Computed values

Within DFT (PBEsol), Al2Se3S2 (Cm) (+2% uniaxial deformation along [010]) is found to have a cell volume per atom of 22 Å^3/atom.

PdV2Se6 (C2/m) was studied in rev-vdW-DF2, where its cell volume per atom equals 20 Å^3/atom.

Within DFT (PBEsol), NbCrMo2C2N2 (P-3m1) is found to have a cell volume per atom of 10 Å^3/atom.

Within DFT (PBEsol), gamma-Nb4N3 (+0.75% uniaxial deformation along [110]) is found to have a cell volume per atom of 12 Å^3/atom.